crystal; space group; case; functional; density of states within about 0.2 eV of the Fermi level [states/eV per atom]
hcp elemental ruthenium; -; (11-20) facet, t_film = 6.8 Å; PBE; 1.582
Ag3In; -; thin (111)-oriented layer, t ≈ 10 Å, outermost Ag atoms replaced with Cd; PBE; 0.266
L12 AuAg3; Pm-3m; -; PBEsol; 0.261
orthorhombic CoB (cobalt monoboride); Pnma; (001) facet, t_film = 7.8 Å; vdW-DF-cx; 0.719
LiIrGa2; -; thin (110)-oriented layer, t ≈ 8 Å, outermost Li atoms replaced with Mg; PBEsol; 0.464
hexagonal Ru3Ga; P6_3/mmc; (0001) facet, t_film = 6.5 Å; PBE; 1.270
monoclinic IrTe2 (iridium ditelluride); C2/m; (001) facet, t_film = 8.8 Å; r2SCAN; 0.289
rock-salt tantalum(IV) carbide; -; (001) facet, t_film = 13.3 Å; r2SCAN; 0.261